Calculated properties

compound; symmetry; method; incompressibility [GPa]
Mn2Al9; P21/c; r2SCAN; 92